DFT results

o-Hf0.75Zr0.25O2 (Pca2₁, polar), fully relaxed, single Hf24Zr8O64 SQS / DFT (PBEsol) / unit-cell edge length a 5.235 Å / cell length b 5.026 Å / c-axis lattice constant 5.049 Å
Cu interstitial in a-La2O3, charge state q = +1, electron chemical potential at midgap, average over the cells' most stable sites / r2SCAN+rVV10 on r2SCAN geometries (remark: not checked against measurements; a learned potential made the glass; the glass settled further in some cells) / insertion energy relative to bulk Cu 0.02 eV / dissolution energy with respect to a free Cu atom -4.11 eV
bare Mo(110), tricarbonyl(cycloheptatriene)molybdenum adsorbed on a full inhibitor layer of butanal (bound by butanal → C4H7O* + ½ H2; 5.9 per nm²), less one molecule per cell,, 1.54 nm² cell / transition-state theory on r2SCAN+rVV10 (remark: not checked against measurements; with estimated vibrations) / Arrhenius Ea for molecular desorption at 250 °C 0.55 eV / base-10 logarithm of the Arrhenius A factor for non-dissociative desorption in s⁻¹ at 250 °C 17.9 / common logarithm of k_des in s⁻¹ for the molecularly adsorbed species leaving intact at 150 °C 11.3 / common logarithm of k_des in s⁻¹ for the molecularly adsorbed species leaving intact at 250 °C 12.6
Si(001)-(2×1):H surface, band of the wag of BH2 bonded to two Si (mixed with the antisymmetric Si-B stretch of BH2 bonded to two Si; bend of SiH bonded to B and two Si; one mode per cell) at the reacting site after the step BH3(g) + H* → BH2* + H2(g) (at a surface Si atom), cell covering 2.4 square nanometres / r2SCAN+rVV10 (remark: not checked against measurements; this method's intensities are noisy on Si and Ge, and weak ones by twofold or more; the product may have lower forms) / IIR per cell (E ⊥ surface) 10 km/mol